With r2SCAN+rVV10, we obtain for one Bi atom on free-standing pristine monolayer h-BN (remark: not checked against measurements; assumes that the spin changes freely) a through-plane migration barrier across the sheet from the landing site of 11.16 eV.